Simulation summary

When monoclinic C2HAg2ClN2S2 (space group P21/c, no. 14) is calculated with r²SCAN+rVV10 shifted to the HSE06 gap, the principal refractive index at 589 nm (3° from a) is 2.02, the RI at 589 nm (along b) is 2.23 and the refractive index at 589 nm approximately along c* is 2.32.